Simulation summary

With r2SCAN+rVV10, we obtain for a shorted capacitor of wurtzite Al0.67Sc0.33N (0001) between Pt(111) electrodes (8 cation planes thick, ordered alloy with zigzag chains of the rarer cation, fcc Pt strained to fit the film, abrupt single-domain model, with 1/3 H added for each outermost cation at its top interface, polarized toward the top interface) (remark: not checked against measurements) a normal component of the electric field within the film (negative if directed against the polarisation) of 1.5 MV/cm.

With PBEsol on r2SCAN+rVV10 geometries, we obtain for an MFM capacitor at V = 0 (film: Pca21 ZrO$_{2}$ (001), both electrodes: ZrB$_{2}$ (0001) with B termination) (8 cation planes thick, AlB2-type ZrB2 strained to fit the film, abrupt single-domain model, polarization counted from cubic fluorite) (remark: not checked against measurements) a normal component of the electric field within the film (negative if directed against the polarisation) of 0.7 MV/cm.

With RPBE on r2SCAN+rVV10 geometries, we obtain for a wurtzite AlN(0001) capacitor with short-circuited Cu(001) electrodes (8 cation planes thick, fcc Cu strained to fit the film, abrupt single-domain model) (remark: not checked against measurements; the electrode is strained by up to 6.4%) a normal component of the electric field within the film (negative if directed against the polarisation) of -4.6 MV/cm.

With PBEsol on r2SCAN+rVV10 geometries, we obtain for a capacitor stack at 0 V (film: wurtzite Al$_{0.67}$Sc$_{0.33}$N (0001), both electrodes: Ru (0001)) (8 cation planes thick, ordered alloy with zigzag chains of the rarer cation, hcp Ru strained to fit the film, abrupt single-domain model) (remark: not checked against measurements) a normal component of the electric field within the film (negative if directed against the polarisation) of 1.7 MV/cm.

With PBEsol in Quantum ESPRESSO on r2SCAN+rVV10 geometries, we obtain for a capacitor stack at 0 V (film: wurtzite AlN (0001), both electrodes: Ru (0001)) (8 cation planes thick, hcp Ru strained to fit the film, abrupt single-domain model) (remark: not checked against measurements; sensitive to the k-mesh) a normal component of the electric field within the film (negative if directed against the polarisation) of 1.1 MV/cm.

Calculations on a wurtzite AlN(0001) capacitor with short-circuited Pt(111) electrodes (12 cation planes thick, fcc Pt strained to fit the film, abrupt single-domain model) with LDA on r2SCAN+rVV10 geometries (remark: not checked against measurements; an electrode reconstructed) yield a normal component of the electric field within the film (negative if directed against the polarisation) of -0.4 MV/cm.

With TASK on r2SCAN+rVV10 geometries, we obtain for the short-circuited Mo(110)/Pca2_1-Hf$_{0.5}$Zr$_{0.5}$O$_{2}$(001)/Mo(110) heterostructure (8 cation planes thick, ordered alloy, bcc Mo strained to fit the film, abrupt single-domain model, polarization counted from cubic fluorite, with 1/2 O added for each outermost cation at its top interface, polarized toward the top interface) (remark: not checked against measurements) a normal component of the electric field within the film (negative if directed against the polarisation) of -0.5 MV/cm.

Calculations on (0001)-oriented wurtzite-type AlN between Mo-terminated MoN(0001) electrodes at zero bias (8 cation planes thick, NiAs-type MoN strained to fit the film, abrupt single-domain model) with LDA on r2SCAN+rVV10 geometries (remark: not checked against measurements) yield a normal component of the electric field within the film (negative if directed against the polarisation) of 3.6 MV/cm.

With TASK on r2SCAN+rVV10 geometries, we obtain for a P4mm PbTiO$_{3}$(001) ferroelectric capacitor with RuO$_{2}$-terminated SrRuO$_{3}$(001) top and bottom electrodes in short circuit (17 cation planes thick, ending in PbO, cubic perovskite SrRuO3 strained to fit the film, abrupt single-domain model, with Sr in place of all the outermost cations at its top interface, polarized away from the top interface) (remark: not checked against measurements; sensitive to spin; a band edge is near the Fermi level in r2SCAN+rVV10, so carriers may spill into the film) a normal component of the electric field within the film (negative if directed against the polarisation) of -5.1 MV/cm.

With PBEsol on r2SCAN+rVV10 geometries, we obtain for a wurtzite AlN(0001) capacitor with short-circuited Au(111) electrodes (8 cation planes thick, fcc Au strained to fit the film, abrupt single-domain model) (remark: not checked against measurements; the electrode is strained by up to 6.6%) a normal component of the electric field within the film (negative if directed against the polarisation) of -6.0 MV/cm.

With PBEsol on r2SCAN+rVV10 geometries, we obtain for a tetragonal P4mm KNbO$_{3}$(001) ferroelectric capacitor with Pt(001) electrodes under short-circuit boundary conditions (17 cation planes thick, ending in KO, fcc Pt strained to fit the film, abrupt single-domain model) (remark: not checked against measurements; a band edge may be pinned at the Fermi level) a normal component of the electric field within the film (negative if directed against the polarisation) of -2.4 MV/cm.

With RPBE on r2SCAN+rVV10 geometries, we obtain for the short-circuited W(110)/Pca2_1-Hf$_{0.5}$Zr$_{0.5}$O$_{2}$(001)/W(110) heterostructure (8 cation planes thick, ordered alloy, bcc W strained to fit the film, abrupt single-domain model, polarization counted from cubic fluorite, with 1 O removed for each outermost cation at its top interface, polarized away from the top interface) (remark: not checked against measurements) a normal component of the electric field within the film (negative if directed against the polarisation) of 2.1 MV/cm.